## InGaZnO4 (R3m) with Nb on 11.1% of the In sites (1.4×10²¹ cm⁻³), crystal with Ga and Zn in separate layers, periodic array of neutral dopants, at the undoped r2SCAN lattice, site symmetry m, no spin-orbit coupling
LAK on r2SCAN geometries results
remark: not checked against measurements; another form is close in energy, and other methods may prefer it; one dopant per cell can't show mixed charge states
number of conduction-band electrons per donor: 1